Ru(CF3C(O)CC(CF3)O)* → Ru* + CF3C(O)CC(CF3)O* on Ru(0001) by rev-vdW-DF2 (remark: this method missed its lab check; the saddle has no imaginary mode on a rigid slab) → activation barrier from the adsorbed reactant 0.59 eV